Simulation summary

Task: estimate the r2SCAN+U+rVV10 result for Ni3Fe2(SeO3)6·2H2O in P-1.
Answer: theoretical difference between the minimum direct gap and the fundamental band gap of the freestanding monolayer 0.00 eV, ionisation energy of a free-standing layer 6.12 eV, vacuum level difference across the freestanding monolayer 0.00 eV, theoretical bandgap difference ΔEg (isolated layer minus bulk crystal) 0.05 eV and 2D magnetization M2D of a freestanding layer 0 μB per nm²